{"formula": "SrMg5Sn2", "sg": "Immm", "xc": "r²SCAN", "V_zz(Sr) [×10²¹ V/m²]": 4.04, "(V_xx − V_yy)/V_zz at the Sr site": 0.04, "Sr NQCC (absolute value) [MHz]": 29.8, "highest Sr NQR frequency [MHz]": 4.96, "V_zz(Sn) [×10²¹ V/m²]": -3.94, "(V_xx − V_yy)/V_zz at the Sn site": 0.59}
{"formula": "Mg₂CuGa", "sg": "Cmcm", "xc": "r²SCAN", "nearest-neighbour Cu–Ga distance [Å]": 2.44, "nearest-neighbour Mg–Ga distance [Å]": 2.72}
{"formula": "Sc2CuAl", "sg": "P4/mmm", "xc": "r²SCAN", "V_zz(Sc) [×10²¹ V/m²]": 0.10, "(V_xx − V_yy)/V_zz at the Sc site": 0.00, "Sc NQCC (absolute value) [MHz]": 0.509, "highest Sc NQR frequency [MHz]": 0.109, "V_zz(Cu) [×10²¹ V/m²]": 0.72, "(V_xx − V_yy)/V_zz at the Cu site": 0.00}
{"formula": "Ti₄V₂Mo", "sg": "R-3m", "xc": "r²SCAN", "bare Drude plasma energy [eV]": 3.04, "smallest principal Drude plasma energy ħω_p [eV]": 2.97, "lowest-energy plasmon [eV]": 9.85, "plasmonic figure of merit −ε′/ε″ at 633 nm": 0.10, "solar absorptance of an opaque sample [%]": 39, "daylight transmission at 10 nm thickness [%]": 24}
{"formula": "V₃Ga₂N", "sg": "P4₁32", "xc": "r²SCAN", "imaginary dielectric function ε_2 (interband only) at 3 eV": 14, "imaginary dielectric function ε_2 (interband only) at 5 eV": 12}
{"formula": "Ti₄GeAsN₂", "sg": "P-6m2", "xc": "r²SCAN", "imaginary dielectric function ε_2 (interband only) at 0.5 eV": 66, "imaginary dielectric function ε_2 (interband only) at 0.75 eV": 46, "imaginary dielectric function ε_2 (interband only) at 1 eV": 39, "imaginary dielectric function ε_2 (interband only) at 1.25 eV": 30, "imaginary dielectric function ε_2 (interband only) at 1.5 eV": 24, "imaginary dielectric function ε_2 (interband only) at 2 eV": 24}
{"formula": "UIClF", "sg": "R3m", "xc": "r2SCAN+rVV10 shifted to the HSE06 gap", "calculated absorption threshold measured from the band-gap energy [eV]": 0.07, "threshold energy for direct absorption of 10 per micrometer [eV]": 2.90, "linear absorption coefficient (direct transitions, 589 nm) [per μm]": 0.00, "η_max of an ideal 0.5 μm thick solar cell (direct transitions only) [%]": 7.4}
{"formula": "BaLaAgSeS₂", "sg": "Cmcm", "xc": "r2SCAN+rVV10 shifted to the HSE06 gap", "calculated absorption threshold measured from the band-gap energy [eV]": 0.53, "threshold energy for direct absorption of 10 per micrometer [eV]": 3.79, "linear absorption coefficient (direct transitions, 589 nm) [per μm]": 0.00, "η_max of an ideal 0.5 μm thick solar cell (direct transitions only) [%]": 4.5}
{"formula": "LiGa₄I₅", "sg": "I4", "xc": "r2SCAN+rVV10", "E_above_hull [meV per atom]": 109, "atomisation energy per atom [eV atom⁻¹]": 2.58, "crystal density [g/cm³]": 4.62, "SOC-corrected formation energy [eV atom⁻¹]": -0.468}
{"formula": "Ti₃AuC", "sg": "Pm-3m", "xc": "r²SCAN", "σ_abs/V for a small spherical nanoparticle in water at λ = 400–700 nm [μm²/μm³]": 12, "σ_abs/V for a small spherical nanoparticle in water at λ = 700–1350 nm [μm²/μm³]": 3.8}
{"formula": "Sc₃TaNb₂C₆", "sg": "C2/m", "xc": "r²SCAN", "orbital-resolved DOS at E_F for Sc 3d (eV⁻¹ per Sc atom)": 0.082, "orbital-resolved DOS at E_F for Ta 5d (eV⁻¹ per Ta atom)": 0.097, "orbital-resolved DOS at E_F for Nb 4d (eV⁻¹ per Nb atom)": 0.13, "orbital-resolved DOS at E_F for C 2p (eV⁻¹ per C atom)": 0.15}
{"formula": "C₁₂H₁₀CuN₆S₂", "sg": "C2/c", "xc": "HSE", "calculated band gap E_g [eV]": 2.30}
{"formula": "Mo₄ZnGaC₂", "sg": "P-6m2", "xc": "r²SCAN", "ΔH_f [eV atom⁻¹]": -0.07}
{"formula": "MnGa2Br6", "sg": "C2/c", "xc": "r2SCAN+U+rVV10", "E_above_hull [meV per atom]": 39, "crystal density [g/cm³]": 4.16}
{"formula": "Bi₂CuO₄", "sg": "I4cm", "xc": "r²SCAN", "net magnetic moment μ [μB per atom]": 0.00}
{"formula": "Sr₂HCl₂F", "sg": "P-4m2", "xc": "r²SCAN", "calculated lowest direct bandgap [eV]": 4.91}
{"formula": "C₈H₁₇N₅O₂", "sg": "P-1", "xc": "r2SCAN+rVV10", "2p orbital population per N atom (occupied states)": 3.9, "VBM-referenced center of mass of the occupied N 2p partial DOS [eV]": -4.07}
{"formula": "LaAg₃Al₂", "sg": "Cmcm", "xc": "r²SCAN", "Al NQCC (absolute value) [MHz]": 2.62, "highest Al NQR frequency [MHz]": 0.716}
{"formula": "Sn₄SbAs₅", "sg": "I4/mmm", "xc": "r²SCAN", "bulk modulus [GPa]": 72}
{"formula": "NaTlSrCl₆", "sg": "P-31c", "xc": "r2SCAN+rVV10 shifted to the HSE06 gap", "refractive index perpendicular to the c axis at 589 nm": 1.83, "real part of the refractive index for E ∥ c at 589 nm": 1.82}
{"formula": "SrSnCl₄", "sg": "I-4m2", "xc": "r2SCAN+rVV10", "⟨V_Bader⟩(Sr) [Å3]": 18.9, "⟨V_Bader⟩(Sn) [Å3]": 22.6, "⟨V_Bader⟩(Cl) [Å3]": 36.2}
{"formula": "CaLaAu₂Sb₂", "sg": "P6₃/mmc", "xc": "r2SCAN+rVV10", "bare Drude plasma energy [eV]": 2.39, "smallest principal Drude plasma energy ħω_p [eV]": 2.13, "lowest-energy plasmon [eV]": 12.57, "solar absorptance of an opaque sample [%]": 57, "daylight transmission at 10 nm thickness [%]": 35, "bandwidth of hyperbolic dispersion [eV]": 0.00}
{"formula": "KCo₂ScCl₈", "sg": "C2/m", "xc": "r2SCAN+U+rVV10", "conduction-band density-of-states effective mass [m_0]": 9.8, "N_c at 300 K [cm^-3]": 7.7e+20, "spacing of the two lowest conduction bands in the spin channel of the CBM [eV]": 0.01, "effective mass of a hole (m*_h) [m_0]": 12, "valence band DOS mass [m_0]": 10, "valence-band effective DOS at 300 K [cm^-3]": 8.2e+20}
{"formula": "Pd₅TlAs", "sg": "P4/mmm", "xc": "r²SCAN", "elastic shear modulus [GPa]": 52.9, "tensile modulus [GPa]": 142, "lateral contraction ratio ν": 0.34, "crystal density [g/cm³]": 11.7, "bulk modulus [GPa]": 152, "universal anisotropy": 0.41}
{"formula": "CrRu₅Si₄", "sg": "P4/mmm", "xc": "r²SCAN", "ΔH_f [eV atom⁻¹]": -0.55}
{"formula": "C₁₀H₁₀BiN₁₁", "sg": "Cmc2₁", "xc": "r2SCAN+rVV10 shifted to the HSE06 gap", "threshold energy for direct absorption of 1 per micrometer [eV]": 4.02, "calculated absorption threshold measured from the band-gap energy [eV]": 0.09, "threshold energy for direct absorption of 10 per micrometer [eV]": 4.56, "linear absorption coefficient (direct transitions, 589 nm) [per μm]": 0.00, "η_max of an ideal 0.5 μm thick solar cell (direct transitions only) [%]": 0.0}
{"formula": "Na₃LiTl₄Br₈", "sg": "R-3m", "xc": "r2SCAN+rVV10", "m* of holes parallel to the (001) plane [m_0]": 1.5, "m_h* (∥ c) [m_0]": 0.34}
{"formula": "TaRh₂Cu", "sg": "Fm-3m", "xc": "r²SCAN", "D(E_F) with spin-orbit interaction [per eV per atom]": 0.22, "cohesion energy calculated with SO coupling [eV atom⁻¹]": 5.98}
{"formula": "CrRh₂Ir", "sg": "Amm2", "xc": "r²SCAN", "V/N [Å³ per atom]": 13.6}
{"formula": "h-MgO", "sg": "P63/mmc", "xc": "r2SCAN shifted to the HSE06 gap", "threshold energy for direct absorption of 1 per micrometer [eV]": 5.11, "calculated absorption threshold measured from the band-gap energy [eV]": 0.07, "threshold energy for direct absorption of 10 per micrometer [eV]": 6.11, "linear absorption coefficient (direct transitions, 589 nm) [per μm]": 0.00, "η_max of an ideal 0.5 μm thick solar cell (direct transitions only) [%]": 0.0}
{"formula": "Ba₃Pd₄Zn₂", "sg": "C2/m", "xc": "r²SCAN", "ρ × λ (worst axis) [×10⁻¹⁶ Ω m²]": 51.2}
{"formula": "CH₆N₆O₅", "sg": "P-1", "xc": "r2SCAN+rVV10", "nearest-neighbour H–N distance [Å]": 1.01, "nearest-neighbour O–N distance [Å]": 1.24, "nearest-neighbour C–N distance [Å]": 1.33, "shortest N–N distance [Å]": 1.34}